Task: estimate the HSE06 ΔSCF on r2SCAN+rVV10 geometries result for a Br atom (in Br3Hf; bonded to Hf; one of 3 alike) of reacted HfBr4 (split into Br3ClHf (with Cl from the slab, with no bond to the surface) and Br (on Si)) on Cl-terminated Si(100)-(2×1) (one Cl per dimer atom) (adsorption density 0.85 nm⁻²) (remark: its lab check passed, but had no case like this; other products may be lower).
Answer: Br 3d5/2 XPS peak position on a binding-energy scale zeroed at the adsorbate-free surface's vacuum level and calibrated with one measured line 75.33 eV

Q: What does HSE06 ΔSCF on r2SCAN geometries give for amorphous InGaZnO4 quenched at 270 K/ps (quenched structure 2, no defects) (remark: such values missed their lab check; a learned potential made the glass)?
A: The change in the average core-level separation Eb(O 1s) − Eb(In 3d) compared with the In2O3 crystal is 0.14 eV, the shift in mean XPS binding energy difference (O 1s − Ga 2p), referenced to crystalline β-phase Ga2O3 is -0.43 eV and the change in the average core-level separation Eb(O 1s) − Eb(Zn 2p) compared with the ZnO crystal is -0.35 eV.

Q: What does r2SCAN+rVV10 give for the reaction [CH3O3S]* + HfCl4 → Cl* + [CH3O3S]HfCl3 at a full inhibitor layer of methanesulfonic acid (bound by MeSO3H + NH2* → CH3SO3* + NH3; 3.4 per nm²) on amorphous Si3N4 with surface densities of 4.3 NH2 and 4.3 NH per nm² (slab cell with a surface area of 1.16 nm²) (remark: not checked against measurements; its edge-sharing tetrahedra may be unusually reactive; one patch of a glass that a learned potential made; the slab has a lower form)?
A: The E(adsorbed products) − E(separated reactants) is -0.55 eV and the E(separated products) − E(separated reactants) is 0.42 eV.

Task: estimate the ωB97M-V/SMD//B3LYP-D4 with 12 explicit outer waters plus a DLPNO-CCSD(T) correction found without them result for the complexation reaction [Zr(OH)4(H2O)2] + C2H4O2 ⇌ [Zr(C2H3O2)(OH)3(H2O)2] + H2O in aqueous medium (ligand, in any protonation state: acetate) (remark: not checked against measurements, and ωB97M-V/SMD's mean absolute error on binding constants is 1.8 log units).
Answer: logarithm of the equilibrium constant (log_10 K) at 25 °C 4.5

Task: estimate the DD-PBE0 on HSE06 geometries result for a pair made of B incorporated on the C sublattice and B incorporated on the C sublattice in 4H-silicon carbide (4H polytype, charge +1, spin 1/2, on the quasi-cubic site of C and the quasi-cubic site of C, about C1 symmetry, nucleus: C with 4 Si at 1.84 to 1.91 Å, 3.12 Å from the atom with the most spin) (remark: probably depends on the cell's size).
Answer: isotropic ¹³C hyperfine coupling constant 3.92 MHz, axial component b of the carbon-13 hyperfine tensor (A∥ = a + 2b) 5.34 MHz and net unpaired spin inside the atomic Voronoi polyhedron 0.044 electrons

Q: What does DFT-HSE06 give for tetragonal InCa (I4/mmm) (at the r2SCAN equilibrium geometry)?
A: The a-axis ρ₀λ figure of merit in the constant-mean-free-path approximation is 35.2 ×10⁻¹⁶ Ω m², the ρλ along the c axis at constant λ is 11.1 ×10⁻¹⁶ Ω m² and the resistivity times electron mean free path (same λ for all states, from the directional mean of the conductivity) is 20.4 ×10⁻¹⁶ Ω m².

Task: estimate the RPBE//r2SCAN+rVV10 result for the reaction GeH4(g) + H* → GeH3* + H2(g) (exchange with a surface group; the molecule's Ge atom gives one of its own H atoms to the leaving group, and takes the surface's) at a surface Ge atom next to Ge on H-covered Si(001)-2×1 (lateral cell area of 2.36 nm²) (remark: not checked against measurements; a lower path may exist).
Answer: Ea (relative to the adsorbed state) 2.00 eV, ΔETS with reactants at infinite separation as reference 2.17 eV, reverse activation energy from the adsorbed products 2.39 eV and overall energy barrier including desorption (largest rise from any state to a later one) 2.17 eV

Q: What does PBEsol ΔSCF on r2SCAN+rVV10 geometries give for a C atom (bonded to H and 2 C, and to 3 Ru of the surface; one of 2 alike) of intact adsorbed MgCp2 on adsorbate-free Ru(0001) (adsorption density 0.99 nm⁻²) (remark: its lab check passed, but had no case like this; partly dissociated, with a bond stretched by over 18%)?
A: The C 1s binding energy (referenced to the Fermi level, calibrated to one measured line) is 285.03 eV.

Task: estimate the harmonic transition-state theory on r2SCAN+rVV10//rev-vdW-DF2 result for the reaction Ti(HI)(NH)* → Ti(NH)* + HI* on N/Ti-terminated TiN(100) (remark: the same calculation in rev-vdW-DF2 missed its lab check on barriers).
Answer: log10 of the forward rate coefficient in s⁻¹ at 200 °C 7.4, log10 of the forward rate coefficient in s⁻¹ at 300 °C 8.5, log10 of the forward rate coefficient in s⁻¹ at 400 °C 9.1 and base-10 logarithm of the per-site reverse rate constant in s⁻¹ at 300 °C and unit coverages 12.9

Task: estimate the r2SCAN + a Boltzmann size-effect model result for D022 Ni3Ta (I4/mmm) (single-crystalline, (001) top surface, in-plane current with I ⟂ [100], specularity parameter p = 0 at all surfaces) (remark: not checked against measurements; its bulk resistivity comes from a calculation that missed its lab check).
Answer: ρ_film (5 nm, 295 K) 18.4 uOhm cm, ρ_film (10 nm, 295 K) 14.0 uOhm cm and ρ_film (20 nm, 295 K) 11.5 uOhm cm

Task: estimate the PBE0-D3(BJ)//ωB97X-D3(BJ) result for the gas-phase dissociative ionization e⁻ + RuHCl2 → RuHCl⁺ + Cl + 2 e⁻ (remark: not checked against measurements).
Answer: thermochemical onset at 0 K 12.32 eV

Task: estimate the RPBE ΔSCF on r2SCAN+rVV10 geometries result for a surface Cu atom (bonded to 9 Cu, and to Ti of the adsorbate; level with the adsorbate-free surface's top heavy atom; one of 3 alike) beside the adsorbed product of the step Ti(NMe2)4 → Ti(NMe2)3* + NMe2* on adsorbate-free Cu(111) (adsorption density 1.14 nm⁻²) (remark: its lab check passed, but had no case like this; the product may have lower forms).
Answer: Cu 2p3/2 binding energy (referenced to the Fermi level, calibrated to one measured line) 932.65 eV and ΔEB(Cu 2p3/2) relative to the substrate line -0.16 eV